First-principles data

AuCoSi2 (Pmc21, No. 26) by PET-OMat-S (machine-learned potential) (remark: without LO-TO splitting) => top zone-centre optical mode 372 cm-1
InBNSb (P3m1, No. 156), Si at the N position, under -1.2% of biaxial strain in the (0001) plane (on the ordered crystal's own axes), 11.1% Si by GGA-PBEsol => lattice constant a 3.555 angstrom, c-axis lattice parameter 6.236 angstrom, average distance from the impurity site to its closest neighbour 1.968 angstrom, relative change in volume per atom 1.452 %
L10 NiCu by GGA-PBE (remark: doubtful: it includes the strain energy of another functional's geometry) => ΔH_mix from the Fm-3m end members Cu and Ni 56.69 meV/atom
SbNbSe4 (P2/m, No. 10), free-standing 2D crystal, 2 layers by PBE+D3(BJ) => work function 5.28 eV
pyrite-type platinum dibismuthide, neutral Bi vacancy defect, 24-atom cell by r²SCAN => D(E) averaged from about 0.4 eV below to about 0.4 eV above E_F 0.385 states/eV per atom
ordered Sn0.25Ge0.75 (Pmn21, No. 31), As at the Sn position (site 1 of 2), 1 in 8 by r²SCAN => lattice constant a 4.166 angstrom, b 13.57 angstrom, c-axis lattice parameter 7.241 angstrom, average of the 4 shortest interatomic distances from the doping site 2.540 angstrom, relative change in volume per atom -0.712 %
Ge3Si3N8 (C2), Bi substituting for Si (site 2 of 2), 1 in 6 by DFT-LDA (remark: doubtful: the moment doesn't fit the electron count, so bands are partly filled on this k-mesh) => net spin magnetic moment per cell 0.778 Bohr magnetons, largest on-site spin moment 0.104 Bohr magnetons
TaAlLi4O6(010) surface (Amm2, No. 38), 5.2 Å film by GGA-PBEsol => electron affinity (EA) 1.99 eV
CuTi2 (I4/mmm, No. 139) by GGA-PBEsol => cell volume per atom 14.8 Å3/atom
CuCo(100) surface (C2/m, No. 12), 4.0 Å film by PET-OMat-S (machine-learned potential) => surface energy 1.76 J/m²
L12 Co3Nb(111) surface, 12.4 Å film by GGA-PBEsol => nearest-neighbor distance averaged over all atoms 2.494 angstrom, slab thickness between the outermost nuclei 10.29 angstrom, minimum interatomic distance 2.463 angstrom
NaCl-type scandium antimonide(001) surface, 11.8 Å film by WC => D(E) averaged from about 0.2 eV below to about 0.2 eV above E_F 0.177 states/eV per atom
gamma-potassium nitrate(11-20) surface, 11.0 Å film by GGA-PBE => surface energy 0.18 J/m²
Ga, (010) film, about 12 Å thick, with As for the outermost Ga by PBE+D3(BJ) => D(E) averaged from about 0.2 eV below to about 0.2 eV above E_F 0.389 states/eV per atom
ordered Hf0.5Zr0.5W2 (F-43m, No. 216), neutral Zr on the Hf site, 24-atom cell by optB88-vdW => D(E) averaged from about 0.4 eV below to about 0.4 eV above E_F 0.502 states/eV per atom
W3Nb2(010) surface (Fmmm, No. 69), 9.1 Å film by PET-MAD-S 1.6 (machine-learned potential) => surface energy 2.96 J/m²
MoTaS2Se2 (P-6m2, No. 187) by DFT-LDA => D(E) averaged from about 0.4 eV below to about 0.4 eV above E_F 0.450 states/eV per atom
MnFe2 (P-3m1), (0001) surface, 4.9 Å film by GGA-PBE => calculated electronic band gap 0.00 eV
IrPt (Pmmn), Au substituting for Pt, 1 in 16 by PET-OMat-S (machine-learned potential) => ΔE_sub 0.69 eV
PAsO4 (Pnma), sheet, 1 layer by rev-vdW-DF2 => conduction-band effective mass 1.67 mₑ
orthorhombic perovskite lanthanum scandate(100) surface, 5.8 Å film by MACE-MPA-0 (machine-learned potential) => surface energy 1.01 J/m²
GaInS3 (R3c, No. 161), neutral Ga vacancy defect, 40-atom cell by r2SCAN+rVV10 => largest on-site spin moment 0.208 Bohr magnetons
ordered Mg0.25Zn0.75O(010) surface (Cm, No. 8), 8.1 Å film by SevenNet-l3i5 (machine-learned potential) => surface energy 1.00 J/m²
ReMo3S8 (Pmm2, No. 25), Cl at the S position (site 4 of 4), 1 in 16 by MACE-MPA-0 (machine-learned potential) (remark: doubtful: it includes the strain energy of another functional's geometry) => ΔE_sub 0.68 eV
Bi2Te2Se, neutral Bi on the Te site in a sheet, 35-atom cell, from the pure elements by SevenNet-l3i5 (machine-learned potential) => defect formation energy 0.80 eV
stannite CuZn2GaSe4 (I-42m), neutral Ga-on-Cu antisite, 32-atom cell by GGA-PBEsol (remark: doubtful) => net spin magnetic moment per cell 0.470 Bohr magnetons, largest on-site spin moment 0.092 Bohr magnetons
HfO2 (P42/nmc), (100) surface, 7.1 Å film by HSE06@PBE => electron affinity (EA) 1.45 eV; vs expt.: HfO2 (phase not stated): electron affinity 2.5 eV
WTaSi4(100) surface (C2/m, No. 12), 12.0 Å film by r²SCAN => D(E) averaged from about 0.2 eV below to about 0.2 eV above E_F 0.461 states/eV per atom
BiSb3Se4Te2 (Pm, No. 6) by PBE+D3(BJ) => lowest zone-centre optic mode frequency (negative when imaginary) 37.49 cm-1
GeSe2 (germanium diselenide) (Fdd2, No. 43), (010) face, 21.6 Å film by GGA-PBEsol => nearest-neighbor distance averaged over all atoms 2.379 angstrom, slab thickness between the outermost nuclei 20.57 angstrom, minimum interatomic distance 2.361 angstrom
PbSnO2 (P21/m) by HSE06@PBE => calculated electronic band gap 1.20 eV
ordered Na0.75Li0.25NbN2 (R-3m, No. 166) by MACE-MPA-0 (machine-learned potential) => cell volume per atom 12.0 Å3/atom